Calculated properties

compound, space group, method, electron effective mass [m_e]
monoclinic C4H10N4O2, "P2_1/c, No. 14", r2SCAN+rVV10, 3.50
rhombohedral CrMn3O24P6, "R3, No. 146", r2SCAN+U, 5.20
monoclinic As4CaIn2Sr2, "C2/m, No. 12", r2SCAN+rVV10, 0.28
monoclinic NpRb2ScTe4, "P2/m, No. 10", r2SCAN+rVV10, 0.66
monoclinic EuO7P2Rb2, "C2/c, No. 15", r²SCAN, 0.49
monoclinic Br5NpTl, "C2/c, No. 15", r2SCAN+rVV10, 17.00
tetragonal Cs2GeI4, "I4/mmm, No. 139", r2SCAN+rVV10, 0.19
K2NpTiO6, Fm-3m, r²SCAN, 1.90
monoclinic GeSe3Sr, "C2/m, No. 12", r2SCAN+rVV10, 0.34
rhombohedral Cl6CsTl2V, "R-3, No. 148", r2SCAN+U+rVV10, 7.70
orthorhombic O6PuRbW, "Imma, No. 74", r²SCAN, 14.00
monoclinic C10H10N4O, "Cc, No. 9", r2SCAN+rVV10, 35.00
triclinic C10H16Cl2N4O8, "P-1, No. 2", r2SCAN+rVV10, 22.00
orthorhombic PuS3Y, "Pnma, No. 62", r²SCAN, 0.86
triclinic Cl8Li2NpSn, "P-1, No. 2", r2SCAN+rVV10, 36.00
orthorhombic K2O2Pt, "Cmc2_1, No. 36", r²SCAN, 3.40
tetragonal O7Rb2SrU2, "I4/mmm, No. 139", r2SCAN+U, 4.70
triclinic C4H10CaN8O6, "P-1, No. 2", r2SCAN+rVV10, 32.00
monoclinic F2KO2V, "P2_1/m, No. 11", r²SCAN, 2.50
KPb2Cl5, P21/c, r2SCAN+rVV10, 1.60
C16H24CaN6O10S4, P-1, r2SCAN+rVV10, 17.00
monoclinic F10Sr2Zn3, "C2/m, No. 12", r²SCAN, 0.52
CaCuCrSe3, P21/m, r²SCAN, 1.40
monoclinic Ag5F6Li, "C2/m, No. 12", r²SCAN, 0.48